First-principles data

| Crystal | Space group | Method | Volume [Å³ per atom] |
|---|---|---|---|
| zinc blende BeSe | - | CAM-B3LYP | 17.0 |
| Ba2ZrFeO6 | Fm-3m, no. 225 | HSE06 | 13.4 |